First-principles data

compound & space group & functional & result \\
\hline
RbReO4 & I41/a & DD-RSH-CAM with spin-orbit coupling & computed excess of the least direct gap over the band gap by DD-RSH-CAM 0.00 eV \\
TiVO$_3$ & R-3, no. 148 & r2SCAN+U & largest atomic moment 2.06 μB; magnetisation 0.00 T; lead of parallel spins over the best other order -211 meV per magnetic atom \\
Lu2Si2O7 & P43212 & r²SCAN & electronic permittivity by r2SCAN 3.29 \\
HfTi$_2$Al & I4/mmm, no. 139 & r²SCAN & bulk modulus 112 GPa \\